According to HSE06, Y on the Hf site neighboring Ta on the Hf site in monoclinic HfO$_{2}$ (charge +1, spin 1/2, about C1 symmetry, nucleus: O with 3 Hf at 2.06 to 2.17 Å, 2.6 Å from the atom with the most spin) has a ¹⁷O HFC principal value A$_{ii}$ (lowest in magnitude) of -0.42 MHz, a ¹⁷O HFC principal value A$_{ii}$ (second largest in magnitude) of -0.54 MHz, a ¹⁷O A-tensor eigenvalue of largest magnitude of -51.4 MHz and a core spin-polarisation contribution to A$_{iso}$(¹⁷O) of 14.4 MHz. According to r2SCAN molecular dynamics, the recoil ejection of OSiCl3 from the surface of α-quartz (SiO$_{2}$) (0001) with 9.7 geminal SiOH/nm², 9.7 OH/nm² replaced by Cl (OSiCl$_{3}$ launched as a whole with 21.11 eV along the outward normal, its O having 1 bond to surface Si and lying 2.95 Å below the outermost atom, 1.44 nm² surface cell, T = 0 K, single trajectory) has a normal kinetic energy of OSiCl$_{3}$ at 100.59 fs of 3.92 eV, a normal kinetic energy of OSiCl$_{3}$ at 122.88 fs of 3.79 eV and a normal kinetic energy of OSiCl$_{3}$ at 145.61 fs of 3.79 eV.